formula	space group	case	experimental value	functional	remark	result
PtSi	Pnma	(101) surface, outer planes as cut: Si/Si/Si/Si at depths of 0.0/0.7/1.5/2.2 Å, axes: 5.7 × 3.6 × 6.0 Å	-	r2SCAN+rVV10//rev-vdW-DF2	not checked against measurements	surface energy (at mid-range chemical potentials) 2.40 J/m2
a free-standing (011) film of 6 cation layers cut from polar orthorhombic (Pca21) HfO2	-	polar axis c, with 3 H2O taken up on each face and 1 × (H⁺ taken off on the positive face and H⁺ added on the negative face) per 37 Å² cell	-	one-shot HSE06 on r2SCAN+rVV10 orbitals and geometries	not checked against measurements	surface energy (mean of both faces, relative to the crystal and free H2O at 0 K) -0.07 J/m2; energy relative to the bulk monoclinic (P21/c) phase and free H2O at 0 K 43.0 meV per cation; energy of the crystal that it was cut from relative to the bulk monoclinic (P21/c) phase 71.9 meV per cation; energy change from the bare film (per cell, taking up H2O, negative if favorable) -8.702 eV
free-standing rutile (P42/mnm) TiO2(001) slab with 10 cation layers	-	2×2 surface unit cell, area 84 Å², H2O adsorbed on both sides, 8 on each	-	one-shot HSE06 on r2SCAN+rVV10 orbitals and geometries	the same calculation in r2SCAN+rVV10 missed its lab check	surface energy (mean of both faces, relative to the crystal and free H2O at 0 K) -0.14 J/m2; energy change from the bare film (per H2O taken up, negative if favorable) -0.955 eV
NbAl3	#139	(103) surface plane, outer planes as cut: Al/Nb/Al/Al at depths of 0.0/0.6/1.2/1.7 Å, axes: 3.8 × 3.8 × 8.6 Å	-	optB88-vdW//rev-vdW-DF2	not checked against measurements	surface energy (at mid-range chemical potentials) 2.56 J/m2
NiAl	#221	crystal surface cut parallel to the (6 -1 1) plane, unreconstructed, vicinal to Al-ended (100), third lowest-energy edge termination in PBEsol at midway chemical potentials, whose least coordinated atom is Al with 4 neighbours, with 1 more Al atom per period than the crystal and its terraces would have	-	LDA on rescaled PBEsol geometries	not checked against measurements	surface energy (chemical potentials midway between the pure elements' limits) 2.58 J/m2
free-standing Hf0.5Zr0.5O2 slab (parent phase: polar orthorhombic Pca21, orientation: (100), cation layers: 6)	-	polar c axis, alternating Hf and Zr planes, under +3% biaxial strain, clean surfaces	-	r2SCAN+rVV10	not checked against measurements; it may have no barrier to the lower form; only metastable	surface energy (mean of both faces, relative to the equally strained crystal) 2.07 J/m2; energy relative to the bulk monoclinic (P21/c) phase without strain 705.0 meV per cation; energy above the lowest structure found for this film 148 meV per cation; vacuum level at the polarization's positive face minus that at its negative face 0.48 eV
TiSi2	#70	(100) surface plane, axes: 4.8 × 8.3 × 8.5 Å	-	optB88-vdW//rev-vdW-DF2	not checked against measurements; in this method the crystal is unstable against its neighbouring phases	surface energy 2.11 J/m2
theta-Al2O3 (100) slab model (space group C2/m, 5 cation layers, no substrate)	-	pristine surface, indexed using lattice parameters 11.8, 2.9 and 5.6 Å	-	HSE06 on r2SCAN+rVV10 geometries	not checked against measurements	surface energy (mean of both faces) 0.98 J/m2; energy relative to the bulk α (corundum, R-3c) phase 244.1 meV per cation; energy of the crystal that it was cut from relative to the bulk α (corundum, R-3c) phase 44.9 meV per cation; magnitude of the difference between its faces' vacuum levels 2.67 eV
a free-standing (110) film of 5 cation layers cut from monoclinic (P21/c) ZrO2	-	bare	-	LDA on r2SCAN+rVV10 geometries	not checked against measurements	surface energy (mean of both faces) 1.82 J/m2; energy relative to the bulk monoclinic (P21/c) phase 877.7 meV per cation; magnitude of the difference between its faces' vacuum levels 0.03 eV
freestanding (10-10)-oriented film of wurtzite GaN (P63mc, 6 cation layers thick)	-	2×1 surface unit cell, area 33 Å², NH3 adsorbed on both sides, 1 on each	-	LDA on r2SCAN+rVV10 geometries	not checked against measurements	surface energy (mean of both faces, relative to the crystal and free NH3 at 0 K) 0.81 J/m2; energy relative to the bulk wurtzite (P63mc) phase and free NH3 at 0 K 139.0 meV per cation; energy change from the bare film (per NH3 taken up, negative if favorable) -2.283 eV
HfSi	#62	(011) surface plane, outer planes as cut: Si2/Hf2/Hf2/Si2 at depths of 0.0/0.8/1.6/2.4 Å, axes: 6.9 × 3.8 × 5.2 Å	-	rev-vdW-DF2	not checked against measurements	surface energy 2.15 J/m2
CoSi2	-	(112) surface, fluorite structure, unreconstructed, terrace ending in a whole Si-Co-Si layer, vicinal to (111), second lowest-energy edge termination in PBEsol at midway chemical potentials, whose least coordinated atom is Si with 5 neighbours, stoichiometric	-	LDA on rescaled PBEsol geometries	not checked against measurements	surface energy 2.32 J/m2
free-standing rutile (P42/mnm) SnO2(100) slab with 2 cation layers	-	unpassivated	-	r2SCAN on r2SCAN+rVV10 geometries	not checked against measurements	surface energy (mean of both faces) 1.44 J/m2; energy relative to the bulk rutile (P42/mnm) phase 1368.8 meV per cation; magnitude of the difference between its faces' vacuum levels 0.00 eV
Cu	#225	(557) surface plane, miscut from (111), without reconstruction	Cu (Fm-3m): mean surface energy 1.67 J/m² (near melting point)	DFT-PBEsol	not checked against measurements	surface energy 1.75 J/m2
Ru	P63/mmc	(40-41) surface, unreconstructed, terrace ending in a close pair of planes, vicinal to (10-10), second lowest-energy edge termination in PBEsol, whose least coordinated atom is Ru with 6 neighbours	-	DFT-PBEsol	not checked against measurements	surface energy 3.63 J/m2
ZrSi2	Cmcm	(010) surface, outer planes as cut: Zr/Si2/Zr/Si at depths of 0.0/2.1/4.3/5.0 Å, axes: 3.7 × 14.8 × 3.7 Å	-	RPBE//rev-vdW-DF2	not checked against measurements	surface energy (at mid-range chemical potentials) 3.17 J/m2
free-standing (01-11) film of 6 cation layers cut from hexagonal (P-3m1) La2O3	-	3.9 × 3.9 × 6.1 Å cell setting, 2×1 lateral supercell, uptake of 1 NH3 per 55 Å² of each surface	-	r2SCAN+rVV10	not checked against measurements	surface energy (mean of both faces, relative to the crystal and free NH3 at 0 K) 0.68 J/m2; energy relative to the bulk hexagonal (P-3m1) phase and free NH3 at 0 K 193.3 meV per cation; energy change from the bare film (per NH3 taken up, negative if favorable) -0.864 eV
cubic MgO (210) slab model (rock salt, Fm-3m, 16 cation layers, no substrate)	-	2×1 surface unit cell, area 39 Å², H2O adsorbed on both sides, 4 on each	-	PBEsol on r2SCAN+rVV10 geometries	the same calculation in r2SCAN+rVV10 missed its lab check	surface energy (mean of both faces, relative to the crystal and free H2O at 0 K) -0.61 J/m2; energy change from the bare film (per H2O taken up, negative if favorable) -1.443 eV